Calculated properties

Within r2SCAN+U, rhombohedral Bi2NiTiO6 (space group R3, No. 146) is found to have a density of 8.26 g/cm³ and an energy above competing phases of 27 meV/atom.
Within DFT-r2SCAN, tetragonal Mn4Ga3Ge (space group I4/mmm, No. 139) is found to have a density of 7.35 g/cm³, an energy above competing phases of 29 meV/atom, a cohesive energy of 3.35 eV/atom and a states at Fermi level of 0.36 per eV per atom.
BaDyAuSe3 (space group Cmcm) was studied in r2SCAN+rVV10, where its density equals 7.73 g/cm³ and its energy above competing phases equals 13 meV/atom.
tetragonal CaZnSiH (space group P4/nmm, No. 129) was studied in DFT-r2SCAN, where its density equals 3.53 g/cm³, its energy above competing phases equals 108 meV/atom, its cohesive energy equals 3.00 eV/atom and its states at Fermi level equals 0.27 per eV per atom.
cubic Er3MgHg4 (space group Im-3m, No. 229) was studied in DFT (LDA), where its density equals 12.44 g/cm³ and its states at Fermi level equals 0.36 per eV per atom.
Within DFT-r2SCAN, orthorhombic SrInSn4 (space group Immm, No. 71) is found to have a density of 6.36 g/cm³, an energy above competing phases of 46 meV/atom, a cohesive energy of 3.14 eV/atom and a states at Fermi level of 0.38 per eV per atom.
triclinic Cs2TlInSb2 (space group P-1, No. 2) was studied in r2SCAN+rVV10, where its density equals 5.90 g/cm³, its energy above competing phases equals -17 meV/atom and its cohesive energy equals 2.51 eV/atom.
Within r2SCAN+U, trigonal Mn2SnO6 (space group P-31m, No. 162) is found to have a density of 5.95 g/cm³ and an energy above competing phases of 3 meV/atom.
Within DFT-PBEsol, Mg3B5C (space group P-6m2) is found to have a density of 2.82 g/cm³, an energy above competing phases of 48 meV/atom and a states at Fermi level of 0.18 per eV per atom.
Within DFT-r2SCAN, NiAs-type FeN is found to have a density of 6.69 g/cm³, an energy above competing phases of 172 meV/atom, a cohesive energy of 4.70 eV/atom and a states at Fermi level of 0.26 per eV per atom.
Within r2SCAN+U, tetragonal WMoO4 (space group I41md, No. 109) is found to have a density of 8.10 g/cm³ and an energy above competing phases of 34 meV/atom.
In the lab, MoS2 (P63/mmc) shows a density of 4.998 g/cm³ (molybdenite, 299 K) and a cohesive energy of 5.18 eV per atom. Within r2SCAN+rVV10, 2H-MoS2 (space group P63/mmc) is found to have a density of 4.86 g/cm³, an energy above competing phases of 5 meV/atom and a cohesive energy of 5.04 eV/atom.
tetragonal LaAlSiO (space group P4/nmm, No. 129) was studied in DFT-HSE06, where its density equals 4.51 g/cm³ and its energy above competing phases equals 120 meV/atom.
Within r2SCAN+U, MnFe3O5 (space group Cmcm) is found to have a density of 5.45 g/cm³ and an energy above competing phases of 52 meV/atom.
Within r2SCAN+rVV10, rhombohedral In3SeS3 (space group R-3m, No. 166) is found to have a density of 5.14 g/cm³, an energy above competing phases of 47 meV/atom, a cohesive energy of 3.53 eV/atom and a states at Fermi level of 0.03 per eV per atom.
Within DFT-r2SCAN, cubic Sr2AlSiO6 (space group Fm-3m, No. 225) is found to have a density of 5.23 g/cm³, an energy above competing phases of 169 meV/atom, a cohesive energy of 5.87 eV/atom and a states at Fermi level of 0.40 per eV per atom.